First-principles data

When AgNi2AsO6 [R3] is calculated with r²SCAN (remark: doubtful), the calculated largest eigenvalue gap in the neighborhood of the Fermi level is 0.343 eV and the calculated highest occupied to lowest unoccupied eigenvalue gap is 0.343 eV.
We ran r²SCAN on Li4Ba2Cd4Si3Ge [Cm, No. 8] (remark: doubtful: it includes the strain energy of another functional's geometry) and found that its excess enthalpy over a mechanical mixture of R-3m Li2BaCd2Ge2 and R-3m Li2BaCd2Si2 is 0.450 meV atom⁻¹.
When a neutral Y-site vacancy in YAgS2 [P-42_1m, No. 113] (supercell size: 32 atoms, reference: pure elements) is calculated with LDA (remark: doubtful: it includes the strain energy of another functional's geometry), the E_form is 8.11 eV.
We ran r²SCAN on the (110) surface of alpha-Co2Si (8.8-Å-thick slab) and found that its density of states within about 0.2 eV of the Fermi energy is 0.552 states/eV per atom, its spin polarization near EF is -22.67 % and its maximum spin magnetic moment on a single atom is 1.581 μ_B.
We ran PBEsol on Ti5Se2S2 [C2/m] and found that its average volume per atom is 16.6 Å³ per atom.
We ran AM05 on an O-on-F substitution (2-fold site) in LiTl4F5 [I4/m, No. 87] (sublattice concentration 1/15) (remark: doubtful: the moment doesn't fit the electron count, so bands are partly filled on this k-mesh) and found that its total spin moment ms of the cell is 0.704 μ_B and its maximum spin magnetic moment on a single atom is 0.220 μ_B.
When a C-on-O substitution in ceria (CeO2) [Fm-3m, No. 225] (with 6.25% carbon) is calculated with HSE06, the calculated highest occupied to lowest unoccupied eigenvalue gap is 0.997 eV, the total spin moment ms of the cell is 2 μ_B and the maximum spin magnetic moment on a single atom is 0.766 μ_B.
When AgAsO3 [C2/m, No. 12] is calculated with TASK, the electron effective mass m* is 0.32 m_0.